At the MS0 level, CuPt-ordered Ga2PAs (R3m) (+0.5% biaxial strain in the (0001) plane) shows an E(ε) − E(0) of 0.637 meV atom⁻¹ and an avg. in-plane stress (+ = tension) of 0.933 GPa.